Simulation summary

When ordered PbS₀.₅Se₀.₅ (space group C2/m, no. 12) is calculated with DFT-PBEsol, the ΔE_f is -0.54 eV/atom.
When Sr₂TiSnO₆ (space group I4/m, no. 87) (+1.6% uniaxial strain along [001]) is calculated with mBJ, the theoretical minimum direct band gap is 3.898 eV.
When rhombohedral Bi is calculated with PW91 (remark: doubtful: it includes the strain energy of another functional's geometry), the structural energy difference relative to the Pm3̄m form is -55.91 meV atom⁻¹.
We ran PET-MAD-S 1.6 (machine-learned potential) on SnPtSSe₃ (space group P3m1, no. 156) (remark: doubtful: it includes the strain energy of another functional's geometry) and found that its ΔE_f is -0.46 eV/atom.
We ran DFT-PBE on Fe₃GaBi (space group R3̄m, no. 166) and found that its ΔE_f is 0.11 eV/atom.
When VSnS₄ (space group P3m1, no. 156) (spins ferromagnetic) is calculated with LDA (VWN)+U, the largest local magnetic moment (spin contribution) is 1.385 μB.
When Pb₃C₂Ge (space group P3m1, no. 156) (at 3 GPa) is calculated with DFT (LDA), the lattice parameter a is 3.612 Å, the lattice parameter c is 21.84 Å, the density is 9.666 g/cm^3, the average nearest-neighbour interatomic distance is 2.379 Å, the minimum distance from Ge to its nearest neighbors is 2.716 Å and the d_max from Ge to its first coordination shell is 3.041 Å.
When ZrSi3O8 (space group C2/m) is calculated with DFT-PBE, the conduction-band effective mass is 0.99 m₀.